First-principles data

compound & space group & theory & result \\
\hline
PbGaTaO5 & C2/c & HSE06 & calculated direct band gap 4.10 eV; calculated band gap including spin-orbit coupling 3.73 eV; calculated smallest direct gap including spin–orbit coupling (SOC) 3.97 eV \\
Li2PbNpS4 & P2/m & HSE06 & calculated direct band gap 1.68 eV \\
LiSrYS3 & C2/m & HSE06 & calculated direct band gap 2.78 eV; calculated band gap including spin-orbit coupling 2.61 eV \\
Cs2CuAuBr2Cl4 & I4/mmm & HSE06 & calculated direct band gap 0.93 eV; calculated band gap including spin-orbit coupling 0.92 eV; calculated smallest direct gap including spin–orbit coupling (SOC) 0.98 eV \\
CsPaWO6 & Imma & HSE06 & calculated direct band gap 3.41 eV; calculated band gap including spin-orbit coupling 3.16 eV; calculated smallest direct gap including spin–orbit coupling (SOC) 3.16 eV \\
AmTiSbO6 & P312 & HSE06 & calculated direct band gap 3.17 eV \\
ZnFeF5 & P-1 & HSE06 & calculated direct band gap 4.60 eV \\
KNaHfF6 & P-31c & HSE06 & calculated direct band gap 9.46 eV; calculated band gap including spin-orbit coupling 9.41 eV; calculated smallest direct gap including spin–orbit coupling (SOC) 9.45 eV \\